First-principles data

| Compound | System | Theory | Remark | Result |
|---|---|---|---|---|
| freestanding (110)-oriented Hf0.5Zr0.5O2 thin film 8 cation layers thick, cut from the ferroelectric orthorhombic Pca2_1 phase | polar axis c, Hf and Zr in alternate planes, with 3 × (O replaced by 2 F) on each face per 37 Å² cell | r2SCAN+rVV10 | not checked against measurements; it may have no barrier to the lower form; only metastable | vertical distance from cation layer 1 to cation layer 2, counted from the surface and averaged over the upper and lower faces 1.680 Å; vertical distance from cation layer 2 to cation layer 3, counted from the surface and averaged over the upper and lower faces 2.116 Å; vertical distance from cation layer 3 to cation layer 4, counted from the surface and averaged over the upper and lower faces 1.578 Å; vertical distance from cation layer 4 to cation layer 5, counted from the surface and averaged over the upper and lower faces 2.052 Å |
| a free-standing (010) film of 3 cation layers cut from monoclinic (P21/c) HfO2 | bare | r2SCAN+rVV10 | not checked against measurements; it may have no barrier to the lower form; only metastable | vertical distance from cation layer 1 to cation layer 2, counted from the surface and averaged over the upper and lower faces 2.583 Å |
| freestanding (101)-oriented ZrO2 thin film 8 cation layers thick, cut from the ferroelectric orthorhombic Pca2_1 phase | polar axis c, with 3 H2O taken up on each face per 37 Å² cell | r2SCAN+rVV10 | not checked against measurements; it may have no barrier to the lower form; only metastable | vertical distance from cation layer 1 to cation layer 2, counted from the surface with positive bound charge 1.658 Å; vertical distance from cation layer 2 to cation layer 3, counted from the surface with positive bound charge 1.871 Å; vertical distance from cation layer 3 to cation layer 4, counted from the surface with positive bound charge 1.848 Å; vertical distance from cation layer 4 to cation layer 5, counted from the surface with positive bound charge 1.846 Å; vertical distance from cation layer 5 to cation layer 6, counted from the surface with positive bound charge 1.855 Å; vertical distance from cation layer 6 to cation layer 7, counted from the surface with positive bound charge 1.832 Å |
| a free-standing (110) film of 6 cation layers cut from α-PbO2-type (Pbcn) TiO2 | indexed on a 4.5 × 5.5 × 4.9 Å cell, bare | r2SCAN+rVV10 | not checked against measurements | vertical distance from cation layer 1 to cation layer 2, counted from the surface and averaged over the upper and lower faces 3.474 Å; vertical distance from cation layer 2 to cation layer 3, counted from the surface and averaged over the upper and lower faces 3.473 Å; vertical distance from cation layer 3 to cation layer 4, counted from the surface and averaged over the upper and lower faces 3.481 Å |